DD-RSH-CAM predicts that an erbium atom occupying a hafnium lattice site (Er(Hf)) in ferroelectric orthorhombic hafnium oxide (remark: this method missed its lab check; 4f levels left out) has an E(+/−) - E_VBM of 1.45 eV and an E_CBM - E(+/−) of 5.67 eV.

hybrid DFT (HSE06) predicts that the chlorine–silicon complex (Cl(O)–Si(Al)) in alpha-alumina (lowest formation energy configuration for each q) (remark: not checked against measurements) has an E(0/−) - E_VBM of 7.24 eV, a pressure coefficient of the (0/-1) transition level relative to the valence band maximum of 22 meV/GPa and a d[E_C − ε(0/-1)]/dP of 29 meV/GPa.

r²SCAN+rVV10 with HSE06 band edges + a hydrogenic model with r²SCAN's band mass predicts that a scandium atom occupying a cadmium lattice site (Sc(Cd)) in zinc-blende cadmium telluride [F4̄3m] (remark: spin-orbit coupling matters here, and is left out; less sure for a partly filled d or f shell; this method missed its lab check) has an E(+/0) - E_VBM of 1.56 eV and an E_CBM - E(+/0) of 0.01 eV.

G0W0 from r²SCAN + r²SCAN relaxation energies gives Re on Zn's site in zinc-blende ZnS [F-43m] (remark: spin-orbit coupling matters here, and is left out; less sure for a partly filled d or f shell; the host's gap may be too narrow; not converged with the cell's size; not checked against measurements) an E(2+/+) - E_VBM of 1.12 eV and an E(+/0) - E_VBM of 2.61 eV.

r²SCAN with HSE06 band edges predicts that Mn on Al's site in zinc-blende AlP [F-43m] (remark: less sure for a partly filled d or f shell; this method missed its lab check) has an E(+/0) - E_VBM of 0.44 eV, an E_CBM - E(+/0) of 1.84 eV, an E(0/−) - E_VBM of 0.96 eV and an E_CBM - E(0/−) of 1.32 eV.

hybrid DFT (HSE06) gives the vacancy–vacancy complex (V(Te)–V(Te)) in zinc telluride (ZnTe) [F4̄3m] (lowest formation energy configuration for each q) (remark: not checked against measurements) an E(2+/0) - E_VBM of 1.15 eV, a pressure coefficient of the (+2/0) transition level relative to the valence band maximum of -139 meV/GPa and a d[E_C − ε(+2/0)]/dP of 249 meV/GPa.

hybrid DFT (HSE06) predicts that the manganese interstitial (Mnᵢ) in indium gallium zinc oxide (ZnInGaO₄) [R3m] (remark: a lower state may be missing; less sure for a partly filled d or f shell; a charge may not be stable; the host's gap may be too narrow; the guest may have taken a host atom's site; this method missed its lab check) has an E(4+/3+) - E_VBM of 0.00 eV and an E_CBM - E(4+/3+) of 3.05 eV.

hybrid DFT (HSE06) predicts that a palladium atom occupying a gallium lattice site (Pd(Ga)) in ordered Ga₀.₇₅Al₀.₂₅P [P4̄3m] (alloy with ordered site occupancies) (remark: less sure for a partly filled d or f shell) has an E(+/0) - E_VBM of 0.36 eV, an E_CBM - E(+/0) of 1.92 eV, an E(0/−) - E_VBM of 1.00 eV, an E_CBM - E(0/−) of 1.29 eV, an E(−/2−) - E_VBM of 1.37 eV and an E_CBM - E(−/2−) of 0.91 eV.

hybrid DFT (HSE06) predicts that a gold atom occupying a cadmium lattice site (Au(Cd)) in cadmoselite (cadmium selenide) (remark: spin-orbit coupling matters here, and is left out; less sure for a partly filled d or f shell) has an E(0/−) - E_VBM of 0.69 eV and an E_CBM - E(0/−) of 0.89 eV.

DFT (r2SCAN) gives the fluorine–scandium complex (F(N)–Sc(Ga)) in α-gallium nitride (lowest formation energy configuration for each q) (remark: not checked against measurements) an E(2+/0) - E_VBM of 1.99 eV, a pressure coefficient of the (+2/0) transition level relative to the valence band maximum of -5 meV/GPa and a d[E_C − ε(+2/0)]/dP of 41 meV/GPa.

DD-RSH-CAM predicts that a tellurium atom occupying a selenium lattice site (Te(Se)) in orthorhombic antimony selenide (substitutional on Wyckoff letter c (multiplicity 4), antimony coordination number 3, mean neighbour distance 2.87 Å) (remark: a charge may not be stable) has an E(2+/0) - E_VBM of 0.26 eV and an E_CBM - E(2+/0) of 1.11 eV.

DD-r²SCAN predicts that the sulfur–hydrogen complex (S(C)–Hᵢ) in 4H-silicon carbide (at a cubic (k) C lattice site, total spin moment 0 μB in the +3 charge state and 1 μB in the +2 charge state) (remark: it has rearranged away from the named sites; one charge is never the lowest (negative U); the pair isn't bound at some charges) has an E(3+/2+) - E_VBM of 1.65 eV and an E_CBM - E(3+/2+) of 1.85 eV.